SCAN run on orthorhombic Lu₂Pd₂Ge in Immm, No. 71 finished: N(E) within ~0.2 eV of EF = 0.546 states/eV per atom
LDA run on cubic NbCd₃ in Pm3̄m, No. 221 finished: N(E) within ~0.2 eV of EF = 0.399 states/eV per atom, mean magnitude of the group velocity on the Fermi surface = 4.939 10⁵ m/s
LDA run on hexagonal BaPdP in P6₃/mmc, No. 194 (remark: doubtful) finished: N(E) within ~0.2 eV of EF = 0.625 states/eV per atom
WC run on tetragonal Hf₃Mo₂Pd in P4/mmm, No. 123 finished: N(E) within ~0.2 eV of EF = 0.948 states/eV per atom
TM run on Mg2ScPd3 in P4/mmm finished: N(E) within ~0.2 eV of EF = 0.480 states/eV per atom
r2SCAN+rVV10 run on Ta4ON in I-4m2 finished: N(E) within ~0.2 eV of EF = 0.394 states/eV per atom
r2SCAN run on tetragonal Sc₃Mn₂Zn in P4/mmm, No. 123 finished: N(E) within ~0.2 eV of EF = 0.951 states/eV per atom, degree of spin polarisation around EF = -32.54 %, largest local spin magnetic moment μ_spin = 3.960 μB
WC run on Ta4AuC2S in P-6m2 finished: N(E) within ~0.2 eV of EF = 0.332 states/eV per atom
AM05 run on hexagonal SrSn₅ in P6/mmm, No. 191 finished: N(E) within ~0.2 eV of EF = 0.465 states/eV per atom
LDA run on PtNi2Pb in I-4m2, on the lattice of PtNi2Ga finished: N(E) within ~0.2 eV of EF = 0.428 states/eV per atom, mean magnitude of the group velocity on the Fermi surface = 5.810 10⁵ m/s, largest local spin magnetic moment μ_spin = 0.000 μB
vdW-DF-cx run on IrAgZn4Si2 in P-6m2 finished: N(E) within ~0.2 eV of EF = 0.295 states/eV per atom
TASK run on cubic MgHfIr₂ in Fm3̄m, No. 225 finished: N(E) within ~0.2 eV of EF = 0.055 states/eV per atom